Simulation summary

We ran DFT-PBEsol on rhombohedral Ba$_{2}$La$_{4}$S$_{7}$O (R3m) and found that its static permittivity is 15.7.